{"compound": "non-crystalline In-Ga oxide of metal composition In:Ga = 1:5", "system": "Ga atom (neighbours O at 1.82, 1.83, 1.85 and 1.87 Å; nearest metal Ga at 3.03 Å), non-defective cell, melt-quench realization 4", "method": "DFT-r2SCAN", "remark": "not checked against measurements; a learned potential made the glass", "initial-state Ga 1s binding-energy shift (relative to its element's mean in the defect-free film) [eV]": -0.02}
{"compound": "non-crystalline In-Ga oxide of metal composition In:Ga = 1:2", "system": "Ga atom (bonded to 4 O; 3.57 Å from the defect) at interstitial H (charge -1; as H on metal; nearest metals Ga at 1.8 Å, In at 2.0 Å, In at 2.7 Å, Ga at 3.2 Å and In at 3.4 Å)", "method": "DFT-r2SCAN", "remark": "not checked against measurements; a learned potential made the glass; usually not the lowest form at this charge; without the cell's charged background, about 0.2 eV higher per unit of positive charge; with the core hole its sign may differ", "initial-state Ga 1s binding-energy shift (relative to its element's mean in the defect-free film) [eV]": -0.11, "initial-state Ga 1s binding-energy shift (relative to the same atom without the defect) [eV]": 0.00}